Computed values

r2SCAN+rVV10 with HSE06 band edges gives P6/mmm CoSn(0001) on R-3m Ba3V2O8(0001) (remark: this method failed a lab check: a barrier's change between two metals on one substrate) a Schottky barrier to the conduction band of 2.03 eV and a Schottky barrier to the valence band of 3.31 eV. r2SCAN+rVV10 with HSE06 band edges gives the Fe(100)/WSSe monolayer (Se side down) contact (remark: this method failed a lab check: a barrier's change between two contacts, against spectra) a Schottky barrier to the conduction band of 0.643 eV and a Schottky barrier to the valence band of 1.29 eV. r2SCAN+rVV10 with HSE06 band edges predicts that Fm-3m ScB12(100) on P21/c TaON(100) (remark: this method failed a lab check: a barrier's change between two metals on one substrate) has a Schottky barrier to the conduction band of 0.448 eV and a Schottky barrier to the valence band of 2.63 eV. r2SCAN+rVV10 with HSE06 band edges gives YSi₂(11-20) (P6/mmm) on top of PbI₂(0001) (P6₃mc) [4H polytype] (remark: this method failed a lab check: a barrier's change between two metals on one substrate) a Schottky barrier to the conduction band of -0.522 eV and a Schottky barrier to the valence band of 2.72 eV. r2SCAN with HSE06 band edges predicts that a Mo₃Si contact on Si(111) has a Schottky barrier to the conduction band of 0.625 eV and a Schottky barrier to the valence band of 0.494 eV. r2SCAN+rVV10 with HSE06 band edges gives W₅Si₃(101) (I4/mcm) on top of Ba₃P₂O₈(0001) (R-3m) (remark: this method failed a lab check: a barrier's change between two metals on one substrate) a Schottky barrier to the conduction band of 2.81 eV and a Schottky barrier to the valence band of 4.24 eV. r2SCAN+rVV10 with HSE06 band edges predicts that R32 Ni3S2(10-11) on Pmna PdP2O6(210) (remark: this method failed a lab check: a barrier's change between two metals on one substrate) has a Schottky barrier to the conduction band of 2.21 eV and a Schottky barrier to the valence band of 1.74 eV. r2SCAN+rVV10 with HSE06 band edges predicts that Ag(111) (Fm-3m) on top of K₂Pt(110) (Fm-3m), lattice match 2 (remark: this method failed a lab check: a barrier's change between two metals on one substrate) has a Schottky barrier to the conduction band of 0.561 eV and a Schottky barrier to the valence band of 1.26 eV. r2SCAN+rVV10 with HSE06 band edges gives P63/mmc Cr2AlC(0001) on Fm-3m BaO(100) (remark: this method failed a lab check: a barrier's change between two metals on one substrate) a Schottky barrier to the conduction band of 0.708 eV and a Schottky barrier to the valence band of 2.52 eV. r2SCAN+rVV10 with HSE06 band edges gives Ga(010) on LaAlO3(11−20) (rhombohedral perovskite structure) a Schottky barrier to the conduction band of 1.47 eV. r2SCAN+rVV10 with HSE06 band edges gives P63/mmc Zr(0001) on P42/mnm GeO2(110) (remark: this method failed a lab check: a barrier's change between two metals on one substrate) a Schottky barrier to the conduction band of -0.0630 eV and a Schottky barrier to the valence band of 3.81 eV. r2SCAN+rVV10 with HSE06 band edges gives PtSn₂(110) (Fm-3m) on top of SrHfO₃(001) (Pnma) (remark: this method failed a lab check: a barrier's change between two metals on one substrate) a Schottky barrier to the conduction band of 2.03 eV and a Schottky barrier to the valence band of 3.71 eV. r2SCAN+rVV10 with HSE06 band edges gives W(110) (Im-3m) on top of GdTaO₄(010) (P2/c) (remark: this method failed a lab check: a barrier's change between two metals on one substrate; 4f levels left out) a Schottky barrier to the conduction band of 0.935 eV and a Schottky barrier to the valence band of 4.67 eV. r2SCAN+rVV10 with HSE06 band edges gives P4/mmm FePt(101) on R-3c AlF3(0001) (remark: this method failed a lab check: a barrier's change between two metals on one substrate) a Schottky barrier to the conduction band of 3.70 eV and a Schottky barrier to the valence band of 7.05 eV. r2SCAN+rVV10 with HSE06 band edges gives LuMg(100) (Pm-3m) on top of La₂Si₂O₇(011) (P2₁/c) (remark: this method failed a lab check: a barrier's change between two metals on one substrate) a Schottky barrier to the conduction band of 1.69 eV and a Schottky barrier to the valence band of 5.26 eV. r2SCAN+rVV10 with HSE06 band edges gives WN(10-10) (P-6m2) on top of Cu₂SiS₃(010) (Cc) (remark: this method failed a lab check: a barrier's change between two metals on one substrate) a Schottky barrier to the conduction band of 1.73 eV and a Schottky barrier to the valence band of 0.773 eV. r2SCAN+rVV10 with HSE06 band edges gives SrSn(010) (Cmcm) on top of Sr₂Nb₂O₇(010) (Cmc2₁) (remark: this method failed a lab check: a barrier's change between two metals on one substrate) a Schottky barrier to the conduction band of 0.0184 eV and a Schottky barrier to the valence band of 4.03 eV. r2SCAN+rVV10 with HSE06 band edges predicts that Bi(0001) on SiO2(110) (rutile structure) has a Schottky barrier to the conduction band of 2.88 eV. r2SCAN+rVV10 with HSE06 band edges predicts that Ni(001) on CaWO4(001) (scheelite structure) has a Schottky barrier to the conduction band of 1.42 eV. r2SCAN+rVV10 with HSE06 band edges gives TiC(100) (Fm-3m) on top of GeS(100) (Pnma) (remark: this method failed a lab check: a barrier's change between two metals on one substrate) a Schottky barrier to the conduction band of 1.15 eV and a Schottky barrier to the valence band of 0.541 eV. r2SCAN+rVV10 with HSE06 band edges gives Cu(100) (Fm-3m) on top of Ca₂Si(001) (Pnma) (remark: this method failed a lab check: a barrier's change between two metals on one substrate) a Schottky barrier to the conduction band of 0.406 eV and a Schottky barrier to the valence band of 0.270 eV. As measured, Au on HfO2 has a Schottky barrier for electrons of 3.7 eV (film, internal photoemission). r2SCAN+rVV10 with HSE06 band edges gives Au(001) in contact with HfO₂(100) (polar orthorhombic hafnia structure) a Schottky barrier to the conduction band of 2.49 eV. r2SCAN with HSE06 band edges predicts that CoSi on ZnSe(110) (remark: this method failed a lab check: a barrier's change between two contacts on one III–V crystal; this method failed a lab check: a barrier's change between two nitrides or other such compounds on Si or Ge) has a Schottky barrier to the conduction band of 0.971 eV and a Schottky barrier to the valence band of 1.32 eV. As measured, TiN on HfO2 has a Schottky barrier for electrons of 2.55 eV (film, thick HfO2 on thin SiO2, zero-field extrapolation, internal photoemission). r2SCAN+rVV10 with HSE06 band edges predicts that TiN(001) in contact with HfO₂(111) (baddeleyite structure) has a Schottky barrier to the conduction band of 1.00 eV.